Task: estimate the DFT (PBEsol) result for Al2NP (P3m1) (+1% biaxial strain in the (0001) plane) (remark: without LO-TO splitting).
Answer: highest phonon wavenumber at q = 0 (without LO–TO splitting) 722 1/cm

Q: What does HISS give for Cd2AsCl (I-42d)?
A: The calculated Eg is 1.7 eV.

Task: estimate the SevenNet-0 (machine-learned potential) result for thortveitite-type Sc2Si2O7.
Answer: formation energy per atom -3.2 eV atom⁻¹

Task: estimate the HSE06+D3(BJ) result for La3HF2Cl6 (Cm).
Answer: G_Hill 19.31 GPa, VRH-averaged elastic modulus E 49.02 GPa, max. Γ phonon freq. (computed cell) 1115 1/cm, energy relative to the composition-weighted average of LaHCl2 and LaFCl2 in their R3m forms 0.286 meV/atom and Poisson's ratio (Voigt–Reuss–Hill average) 0.269

Q: What does DFT (LDA) give for ordered Mg0.5Zn1.5Pt (P6/mmm)?
A: The lowest ω_opt(Γ) (< 0 if imaginary) is 16.00 1/cm.

Task: estimate the DFT (PBEsol) result for Zn3PbO4 (P-4m2) (remark: without LO-TO splitting).
Answer: highest phonon wavenumber at q = 0 (without LO–TO splitting) 484 1/cm

Q: What does DFT (r2SCAN) give for Sn2Al3PtCa3 (P-62m)?
A: The formation energy per atom is -0.7 eV atom⁻¹.

Task: estimate the hybrid DFT (HSE06) result for GaZnCu (P-62m).
Answer: average DOS within approximately ±0.2 eV of the Fermi level 0.196 states/eV per atom